Relaxed structures from a DFT study of interstitial O at the 30° Shockley partial in C (Fd-3m)

They can include metastable forms and reference structures, such as a clean host or a free molecule. Learned potentials proposed many of the starting structures, and made any amorphous part.

The defect in the perfect supercell (C576O), relaxed in r2SCAN:
577
Lattice="13.0796 -12.3316 0 13.0796 12.3316 0 0 0 10.0687" pbc="T T T"
C 13.081 -12.322 0.002
C 13.083 -10.779 0.001
C 14.534 -10.274 0.001
C 10.178 -8.712 0.002
C 14.536 -8.732 0.001
C 11.632 -8.206 0.001
C 15.987 -8.225 0
C 7.265 -6.667 0.001
C 11.632 -6.67 0
C 15.99 -6.682 0
C 8.72 -6.156 0
C 13.086 -6.16 0
C 17.444 -6.177 -0.001
C 8.72 -4.62 0
C 13.086 -4.622 0
C 5.809 -4.108 0
C 10.176 -4.109 0
C 14.541 -4.109 -0.001
C 5.809 -2.571 0
C 10.176 -2.572 0
C 14.54 -2.568 -0.001
C 2.899 -2.057 0
C 7.265 -2.06 0
C 11.631 -2.059 0
C 20.314 -1.896 0.016
C 2.901 -0.517 0
C 7.265 -0.523 0.001
C 11.631 -0.521 0
C 15.989 -0.509 0
C 24.709 -0.49 0
C 20.324 -0.407 0.031
C 4.355 -0.008 0.001
C 8.721 -0.013 0.001
C 13.084 -0.004 0
C 17.439 0.013 0.001
C 21.806 0.071 0.01
C 4.355 1.53 0.001
C 8.721 1.523 0.002
C 13.083 1.535 0.001
C 17.438 1.555 0.001
C 21.802 1.589 0.008
C 5.808 2.035 0.002
C 10.178 2.032 0.003
C 14.534 2.055 0.001
C 18.888 2.082 0.003
C 23.26 2.088 0.003
C 5.807 3.568 0.002
C 10.18 3.564 0.005
C 14.532 3.596 0.001
C 18.889 3.616 0.002
C 7.26 4.066 0.006
C 11.629 4.094 0.002
C 15.983 4.115 0.001
C 20.344 4.129 0.001
C 7.262 5.585 0.012
C 11.626 5.636 0.003
C 15.982 5.656 0.001
C 8.743 6.025 0.046
C 13.075 6.161 0.001
C 17.435 6.172 0.001
C 8.734 7.484 0.046
C 13.071 7.705 0
C 17.434 7.711 0
C 14.524 8.221 0
C 14.524 9.763 0
C 11.619 10.288 0
C 21.07 -4.153 1.236
C 21.076 -2.551 1.224
C 22.522 -2.038 1.248
C 12.355 -10.266 1.26
C 12.356 -8.726 1.259
C 16.712 -8.742 1.259
C 9.448 -8.204 1.26
C 13.809 -8.217 1.259
C 9.448 -6.668 1.26
C 13.811 -6.676 1.259
C 18.167 -6.693 1.259
C 6.537 -6.157 1.259
C 10.903 -6.158 1.259
C 15.264 -6.166 1.258
C 6.537 -4.62 1.259
C 10.904 -4.621 1.259
C 15.267 -4.624 1.257
C 19.624 -4.641 1.254
C 7.992 -4.108 1.259
C 12.359 -4.11 1.258
C 16.722 -4.111 1.256
C 3.627 -2.57 1.259
C 7.993 -2.571 1.259
C 12.358 -2.571 1.258
C 16.721 -2.566 1.256
C 5.082 -2.058 1.259
C 9.448 -2.06 1.259
C 13.812 -2.056 1.258
C 18.173 -2.047 1.254
C 0.724 -0.511 1.259
C 5.083 -0.52 1.259
C 9.448 -0.524 1.26
C 13.811 -0.516 1.259
C 18.167 -0.496 1.261
C 22.525 -0.487 1.258
C 2.177 -0.001 1.259
C 6.537 -0.011 1.26
C 10.904 -0.011 1.26
C 15.263 0.002 1.259
C 23.98 0.017 1.259
C 19.61 0.058 1.276
C 2.179 1.54 1.259
C 6.538 1.525 1.26
C 10.904 1.525 1.261
C 15.261 1.543 1.259
C 19.611 1.581 1.272
C 23.982 1.559 1.26
C 3.631 2.049 1.259
C 7.993 2.032 1.263
C 12.356 2.046 1.26
C 16.712 2.064 1.26
C 21.071 2.088 1.265
C 7.994 3.564 1.266
C 12.355 3.586 1.261
C 16.71 3.604 1.26
C 21.072 3.62 1.263
C 5.085 4.096 1.26
C 9.458 4.06 1.278
C 13.805 4.107 1.26
C 18.162 4.124 1.261
C 9.462 5.576 1.286
C 13.803 5.65 1.26
C 18.162 5.662 1.26
C 6.54 6.14 1.259
C 10.901 6.141 1.265
C 15.255 6.168 1.259
C 10.895 7.695 1.257
C 15.252 7.709 1.259
C 12.345 8.218 1.258
C 16.706 8.223 1.259
C 12.345 9.766 1.257
C 13.799 10.278 1.258
C 13.077 -12.327 2.517
C 13.079 -10.785 2.517
C 14.533 -10.275 2.518
C 10.174 -8.722 2.518
C 14.534 -8.734 2.517
C 11.629 -8.213 2.518
C 15.987 -8.224 2.517
C 7.264 -6.667 2.519
C 11.63 -6.673 2.517
C 15.989 -6.682 2.517
C 8.72 -6.157 2.518
C 13.084 -6.163 2.517
C 17.442 -6.172 2.516
C 8.72 -4.62 2.518
C 13.085 -4.623 2.517
C 17.445 -4.627 2.515
C 5.809 -4.107 2.518
C 10.176 -4.109 2.517
C 14.54 -4.11 2.516
C 18.898 -4.116 2.512
C 5.809 -2.57 2.518
C 10.176 -2.572 2.517
C 14.54 -2.57 2.516
C 18.9 -2.568 2.51
C 23.245 -2.565 2.511
C 2.9 -2.056 2.518
C 7.265 -2.059 2.518
C 11.631 -2.06 2.517
C 15.993 -2.054 2.516
C 20.35 -2.052 2.505
C 2.903 -0.515 2.518
C 7.265 -0.523 2.518
C 11.631 -0.523 2.518
C 15.989 -0.511 2.518
C 20.346 -0.496 2.516
C 24.703 -0.506 2.516
C 4.356 -0.005 2.518
C 8.721 -0.013 2.519
C 13.084 -0.005 2.518
C 17.44 0.008 2.518
C 21.799 0.017 2.517
C 4.358 1.535 2.518
C 8.722 1.523 2.52
C 13.083 1.535 2.518
C 17.438 1.553 2.519
C 21.799 1.561 2.519
C 5.812 2.043 2.518
C 10.179 2.032 2.523
C 14.534 2.055 2.518
C 18.888 2.081 2.523
C 23.253 2.07 2.518
C 5.812 3.583 2.518
C 10.18 3.564 2.527
C 14.532 3.596 2.518
C 18.888 3.616 2.522
C 7.267 4.091 2.52
C 11.629 4.096 2.522
C 15.983 4.115 2.518
C 20.344 4.128 2.52
C 7.268 5.633 2.519
C 11.627 5.64 2.521
C 15.982 5.656 2.518
C 8.723 6.139 2.521
C 13.077 6.162 2.519
C 17.434 6.173 2.518
C 8.718 7.694 2.511
C 13.072 7.706 2.518
C 17.433 7.711 2.518
C 10.167 8.217 2.512
C 14.525 8.222 2.518
C 14.526 9.763 2.517
C 11.619 10.28 2.515
C 12.353 -10.27 3.775
C 12.355 -8.729 3.776
C 16.713 -8.74 3.776
C 9.447 -8.209 3.776
C 13.808 -8.219 3.775
C 9.447 -6.671 3.776
C 13.81 -6.678 3.775
C 18.168 -6.687 3.775
C 6.537 -6.156 3.776
C 10.902 -6.16 3.776
C 15.264 -6.167 3.775
C 6.537 -4.619 3.776
C 10.903 -4.622 3.776
C 15.265 -4.625 3.775
C 19.622 -4.631 3.773
C 7.992 -4.108 3.776
C 12.358 -4.11 3.775
C 16.719 -4.112 3.774
C 21.073 -4.118 3.772
C 3.627 -2.569 3.776
C 7.993 -2.571 3.776
C 12.358 -2.572 3.776
C 16.72 -2.569 3.774
C 21.074 -2.568 3.771
C 5.082 -2.057 3.776
C 9.448 -2.061 3.776
C 13.812 -2.057 3.775
C 18.173 -2.054 3.773
C 22.523 -2.051 3.772
C 0.723 -0.512 3.776
C 5.083 -0.519 3.776
C 9.449 -0.525 3.776
C 13.811 -0.517 3.776
C 18.169 -0.508 3.775
C 22.524 -0.503 3.774
C 2.176 0 3.776
C 6.538 -0.008 3.776
C 10.905 -0.013 3.777
C 15.263 0.001 3.776
C 19.621 0.011 3.775
C 23.977 0.008 3.775
C 2.179 1.541 3.776
C 6.539 1.53 3.776
C 10.905 1.522 3.777
C 15.261 1.543 3.776
C 19.618 1.558 3.776
C 23.979 1.552 3.775
C 7.994 2.039 3.776
C 12.356 2.046 3.777
C 3.632 2.051 3.776
C 16.711 2.062 3.776
C 21.072 2.072 3.776
C 7.994 3.579 3.777
C 12.356 3.587 3.778
C 16.71 3.604 3.776
C 21.072 3.612 3.776
C 5.087 4.101 3.776
C 9.449 4.089 3.778
C 13.806 4.108 3.777
C 18.162 4.126 3.777
C 9.447 5.635 3.778
C 13.803 5.651 3.777
C 18.161 5.663 3.776
C 6.542 6.154 3.775
C 10.897 6.158 3.777
C 15.255 6.168 3.777
C 10.892 7.704 3.777
C 15.252 7.709 3.777
C 12.345 8.221 3.777
C 16.706 8.224 3.776
C 12.345 9.765 3.776
C 13.799 10.278 3.776
C 13.077 -12.327 5.034
C 13.079 -10.785 5.034
C 14.533 -10.275 5.034
C 10.174 -8.722 5.033
C 14.534 -8.734 5.034
C 11.629 -8.213 5.033
C 15.987 -8.224 5.034
C 7.264 -6.668 5.033
C 11.63 -6.674 5.034
C 15.989 -6.682 5.033
C 8.72 -6.157 5.034
C 13.084 -6.163 5.034
C 17.442 -6.172 5.033
C 8.72 -4.62 5.034
C 13.085 -4.623 5.034
C 17.444 -4.628 5.033
C 5.809 -4.107 5.035
C 10.176 -4.109 5.034
C 14.539 -4.111 5.034
C 18.896 -4.116 5.033
C 5.809 -2.57 5.035
C 10.176 -2.572 5.034
C 14.54 -2.57 5.034
C 18.898 -2.569 5.035
C 23.246 -2.564 5.035
C 2.9 -2.055 5.035
C 7.265 -2.059 5.034
C 11.631 -2.06 5.034
C 15.993 -2.055 5.034
C 20.349 -2.054 5.036
C 2.902 -0.515 5.034
C 7.265 -0.522 5.034
C 11.631 -0.523 5.035
C 15.99 -0.512 5.034
C 20.347 -0.5 5.033
C 24.703 -0.506 5.034
C 4.357 -0.005 5.034
C 8.721 -0.012 5.034
C 13.084 -0.005 5.034
C 17.441 0.007 5.033
C 21.799 0.016 5.031
C 4.358 1.535 5.034
C 8.722 1.524 5.033
C 13.083 1.535 5.035
C 17.439 1.551 5.033
C 21.799 1.56 5.031
C 5.812 2.044 5.034
C 10.178 2.034 5.032
C 14.534 2.055 5.035
C 18.889 2.076 5.03
C 23.253 2.069 5.032
C 5.813 3.584 5.033
C 10.178 3.569 5.03
C 14.532 3.597 5.035
C 18.889 3.614 5.032
C 7.267 4.092 5.033
C 11.627 4.099 5.034
C 15.983 4.115 5.035
C 20.344 4.127 5.032
C 7.267 5.635 5.032
C 11.625 5.645 5.035
C 15.982 5.656 5.035
C 8.721 6.144 5.033
C 13.075 6.164 5.035
C 17.434 6.173 5.035
C 8.717 7.698 5.036
C 13.07 7.707 5.037
C 17.434 7.712 5.035
C 10.165 8.22 5.039
C 14.524 8.222 5.036
C 14.525 9.764 5.035
C 11.619 10.281 5.035
C 12.355 -10.266 6.291
C 12.356 -8.726 6.292
C 16.712 -8.742 6.292
C 9.448 -8.205 6.291
C 13.809 -8.217 6.292
C 9.448 -6.669 6.292
C 13.81 -6.677 6.292
C 18.166 -6.693 6.291
C 6.537 -6.157 6.292
C 10.903 -6.159 6.292
C 15.264 -6.167 6.292
C 6.537 -4.62 6.293
C 10.903 -4.621 6.292
C 15.266 -4.625 6.293
C 19.62 -4.639 6.291
C 7.992 -4.108 6.293
C 12.358 -4.11 6.293
C 16.72 -4.112 6.293
C 21.066 -4.138 6.306
C 3.627 -2.569 6.293
C 7.993 -2.571 6.293
C 12.358 -2.572 6.293
C 16.72 -2.568 6.293
C 21.078 -2.56 6.309
C 5.082 -2.058 6.293
C 9.448 -2.06 6.293
C 13.812 -2.057 6.292
C 18.173 -2.051 6.294
C 22.521 -2.039 6.294
C 0.724 -0.51 6.292
C 5.083 -0.52 6.293
C 9.448 -0.524 6.293
C 13.811 -0.516 6.293
C 18.168 -0.501 6.291
C 22.525 -0.488 6.29
C 2.177 -0.001 6.292
C 6.538 -0.01 6.292
C 10.904 -0.011 6.292
C 15.263 0.001 6.292
C 19.614 0.043 6.28
C 23.98 0.016 6.291
C 2.179 1.541 6.292
C 6.538 1.527 6.292
C 10.904 1.525 6.292
C 15.261 1.543 6.293
C 19.614 1.574 6.283
C 23.981 1.558 6.291
C 3.631 2.049 6.292
C 7.993 2.034 6.29
C 12.356 2.046 6.293
C 16.712 2.063 6.292
C 21.071 2.086 6.286
C 7.994 3.568 6.288
C 12.355 3.587 6.293
C 16.71 3.604 6.292
C 21.072 3.618 6.289
C 5.085 4.097 6.292
C 9.454 4.07 6.281
C 13.805 4.108 6.293
C 18.162 4.124 6.291
C 9.456 5.595 6.276
C 13.802 5.651 6.294
C 18.162 5.662 6.292
C 6.539 6.143 6.29
C 10.896 6.15 6.294
C 15.254 6.168 6.294
C 10.885 7.705 6.302
C 15.252 7.709 6.294
C 12.34 8.221 6.298
C 16.706 8.223 6.293
C 12.342 9.767 6.296
C 13.798 10.278 6.294
C 13.08 -12.323 7.55
C 10.178 -8.713 7.549
C 20.33 -1.956 7.526
C 20.333 -0.434 7.527
C 17.44 0.012 7.55
C 21.807 0.066 7.539
C 17.438 1.554 7.55
C 21.801 1.586 7.542
C 10.178 2.033 7.549
C 18.888 2.081 7.547
C 23.26 2.086 7.548
C 5.808 3.571 7.55
C 10.179 3.565 7.547
C 18.889 3.616 7.549
C 7.262 4.071 7.546
C 20.344 4.128 7.55
C 7.261 5.595 7.541
C 8.735 6.062 7.517
C 8.717 7.554 7.514
C 13.083 -10.779 7.55
C 14.534 -10.274 7.55
C 14.535 -8.732 7.551
C 11.632 -8.207 7.55
C 15.987 -8.226 7.551
C 7.265 -6.668 7.551
C 11.631 -6.67 7.551
C 15.989 -6.683 7.55
C 8.72 -6.157 7.551
C 13.085 -6.161 7.551
C 17.442 -6.178 7.551
C 8.72 -4.62 7.551
C 13.086 -4.622 7.551
C 17.448 -4.628 7.551
C 5.809 -4.108 7.551
C 10.176 -4.109 7.551
C 14.54 -4.109 7.551
C 18.908 -4.125 7.553
C 5.809 -2.571 7.551
C 10.176 -2.572 7.551
C 14.539 -2.569 7.551
C 18.904 -2.555 7.559
C 23.227 -2.528 7.56
C 2.899 -2.056 7.552
C 7.265 -2.06 7.551
C 11.631 -2.059 7.551
C 15.992 -2.053 7.551
C 2.901 -0.517 7.551
C 7.265 -0.523 7.551
C 11.631 -0.522 7.551
C 15.989 -0.51 7.551
C 24.708 -0.491 7.551
C 4.355 -0.007 7.551
C 8.721 -0.012 7.551
C 13.084 -0.004 7.551
C 4.356 1.531 7.551
C 8.721 1.523 7.55
C 13.082 1.536 7.551
C 5.809 2.037 7.55
C 14.534 2.055 7.551
C 14.532 3.596 7.552
C 11.628 4.095 7.551
C 15.983 4.115 7.551
C 11.625 5.638 7.552
C 15.982 5.656 7.552
C 13.074 6.162 7.552
C 17.435 6.172 7.551
C 13.069 7.706 7.554
C 17.434 7.711 7.552
C 10.141 8.205 7.572
C 14.524 8.222 7.553
C 14.524 9.763 7.552
C 11.615 10.288 7.554
C 12.365 -10.249 8.81
C 16.708 -8.75 8.81
C 12.363 -8.717 8.81
C 9.449 -8.203 8.81
C 13.813 -8.212 8.81
C 9.448 -6.668 8.81
C 13.813 -6.674 8.81
C 18.154 -6.722 8.81
C 6.537 -6.157 8.81
C 10.904 -6.158 8.81
C 15.266 -6.164 8.81
C 19.592 -4.727 8.806
C 6.537 -4.62 8.81
C 10.904 -4.621 8.81
C 15.268 -4.623 8.809
C 21.062 -4.527 8.805
C 7.992 -4.108 8.81
C 12.359 -4.109 8.81
C 16.723 -4.109 8.809
C 3.627 -2.57 8.81
C 7.993 -2.571 8.81
C 12.358 -2.571 8.81
C 16.72 -2.564 8.808
C 21.064 -2.153 8.801
C 5.082 -2.058 8.81
C 9.448 -2.06 8.81
C 13.812 -2.056 8.81
C 18.169 -2.041 8.807
C 22.57 -1.835 8.798
C 0.722 -0.511 8.81
C 5.082 -0.521 8.81
C 9.448 -0.523 8.81
C 13.811 -0.516 8.81
C 18.166 -0.492 8.808
C 22.576 -0.375 8.806
C 2.175 -0.002 8.81
C 6.537 -0.011 8.81
C 10.904 -0.011 8.81
C 15.263 0.002 8.81
C 19.608 0.057 8.809
C 24.009 0.073 8.81
C 2.177 1.538 8.81
C 6.537 1.524 8.81
C 10.904 1.525 8.81
C 15.261 1.544 8.81
C 19.613 1.581 8.808
C 24.001 1.589 8.81
C 3.628 2.044 8.81
C 7.993 2.032 8.81
C 12.356 2.046 8.81
C 16.712 2.064 8.81
C 21.072 2.089 8.809
C 7.993 3.563 8.81
C 12.355 3.586 8.811
C 16.71 3.605 8.81
C 21.072 3.62 8.81
C 5.076 4.08 8.81
C 9.455 4.064 8.809
C 13.805 4.107 8.811
C 18.162 4.124 8.81
C 9.458 5.581 8.811
C 13.802 5.65 8.811
C 18.162 5.662 8.81
C 6.514 6.086 8.81
C 10.897 6.14 8.811
C 15.254 6.167 8.81
C 10.886 7.691 8.814
C 15.252 7.708 8.81
C 12.339 8.218 8.811
C 16.706 8.223 8.81
C 12.34 9.766 8.811
C 13.797 10.278 8.81
O 21.437 -3.34 9.04
C 17.452 -4.625 10.065
C 18.917 -4.12 10.061
C 18.907 -2.541 10.054
C 23.238 -2.53 10.06
C 15.993 -2.052 10.067
C 10.158 8.181 10.064
